When Cu₃NbS₄(110) deposited on CaF₂(110) is calculated with r²SCAN+rVV10, the work of separation is 0.35 J/m².
We ran r²SCAN+rVV10 on TaAs(001) deposited on SnO₂(100) (remark: this method failed a lab check: work of separation) and found that its work of separation is 2.07 J/m².
We ran r²SCAN+rVV10 on Si₂N₂O(100) deposited on ZnF₂(101) and found that its work of separation is 2.26 J/m² and its interface dipole is -0.83 eV.
When Fm-3m PbS(100) on Pn-3m SiC2N4(100) is calculated with r²SCAN+rVV10, the work of separation is 0.16 J/m², the shortest distance across is 3.24 Å and the interface dipole is 0.21 eV.
We ran r²SCAN+rVV10 on LaGaO₃(010) with an Au(001) overlayer (remark: this method failed a lab check: a work of adhesion's change between two substrates) and found that its work of separation is 0.73 J/m², its work of adhesion (at most twice the metal's surface energy) is 0.73 J/m² and its contact angle is 121 degrees.
We ran r²SCAN+rVV10 on rutile-structured TiO₂(100) with a Cu₃Au(111) overlayer (remark: this method failed a lab check: a work of adhesion's change between two substrates) and found that its work of separation is 0.82 J/m², its work of adhesion (at most twice the metal's surface energy) is 0.82 J/m² and its contact angle is 120 degrees.
When Pt(001) on SiO2(111) (α-cristobalite structure) is calculated with r²SCAN+rVV10 (remark: this method failed a lab check: a work of adhesion's change between two substrates), the work of separation is 0.30 J/m², the work of adhesion (at most twice the metal's surface energy) is 0.30 J/m² and the contact angle is 152 degrees.
We ran r²SCAN+rVV10 on CaAgP(10-10) deposited on Ge₂As₂Te₅(0001) and found that its work of separation is 0.85 J/m², its shortest distance across is 3.13 Å and its interface dipole is -0.93 eV.
We ran r²SCAN+rVV10 on Pd₂Si(10-10) deposited on CaCrO₄(100) (remark: this method failed a lab check: work of separation) and found that its work of separation is 1.21 J/m².
We ran r²SCAN+rVV10 on Lu₂WO₆(100) deposited on ZnGeP₂(100) and found that its work of separation is 0.77 J/m² and its interface dipole is -1.07 eV.
When B-terminated TiB₂(0001) with a Pt₃Sn(111) overlayer is calculated with r²SCAN+rVV10, the work of separation is 3.33 J/m², the work of adhesion (at most twice the metal's surface energy) is 2.82 J/m² and the contact angle is 0 degrees.
When NiSi₂(110) deposited on SrBi₂Ta₂O₉(100) is calculated with r²SCAN+rVV10 (remark: this method failed a lab check: work of separation), the work of separation is 1.61 J/m².